When Cu2AsF (P21) is calculated with r2SCAN+rVV10, the cell volume per atom is 13.8 Å^3/atom. When Cu2SrBaS3 (I4mm) is calculated with DFT-r2SCAN, the cell volume per atom is 25.3 Å^3/atom. We ran DFT-HSE06 on Fe2Ba2O5 (Ama2) and found that its cell volume per atom is 15.0 Å^3/atom. When Mg3TeS2 (Cmc21) is calculated with r2SCAN+rVV10, the cell volume per atom is 25.6 Å^3/atom. We ran DFT-r2SCAN on Nb2BaK3As4 (Cm) and found that its cell volume per atom is 31.6 Å^3/atom. When InW3 (P4/nmm) is calculated with DFT-r2SCAN, the cell volume per atom is 17.5 Å^3/atom. When TiCuSe2 (P3m1) is calculated with r2SCAN+rVV10, the cell volume per atom is 19.4 Å^3/atom. When CuFeC (P3m1) is calculated with DFT-r2SCAN, the cell volume per atom is 9.8 Å^3/atom.